Computed values

* ordered ZnGe0.5Si0.5SbAs in #5: HSE06 calculated band gap 0.68 eV
* In2GaP3 in #156, -2.25% equibiaxial strain in (0001), other strain components zero: DD-RSH-CAM calculated band gap 1.51 eV
* ZrNbMoCu in #216: r²SCAN calculated band gap 0.00 eV
* calcium tellurate in #13, in the unit cell of CaWO4: evGW0@PBEsol calculated band gap 4.85 eV
* ordered ZrSe1.5Te0.5 in #156, in the unit cell of Pt2Se3Te: rev-vdW-DF2 calculated band gap 0.00 eV
* BaClBr in #166: HSE06 calculated band gap 6.15 eV
* ZnTe in F-43m: GW (G₀W₀@PBEsol) calculated band gap 2.14 eV; vs experiment: band gap = 2.26 eV (bulk)
* ZrIrCoAl in F-43m, +2.4% biaxial strain in the (001) plane: HISS calculated band gap 0.00 eV
* CuGa3Sb2Te2 in #115: HISS calculated band gap 1.01 eV
* NiW3B4 in #8: PBEsol calculated band gap 0.00 eV
* Ag3UO4 in #139: HSE06 (remark: doubtful) calculated band gap 0.22 eV
* PtAu in #166: HSE06 calculated band gap 0.00 eV; vs experiment: Au0.5Pt0.5 (alloy): band gap = 0 eV (metallic, no gap)
* CaMg2Sb2 in #164, ε = +1.5% along [11-20], all other strain components zero: SG4 calculated band gap 0.48 eV
* magnesium sulfide in #216: DD-RSH-CAM calculated band gap 5.38 eV
* AgIn2Sn2 in #42: HISS calculated band gap 0.00 eV
* Hf2AgIn in #123: LDA calculated band gap 0.00 eV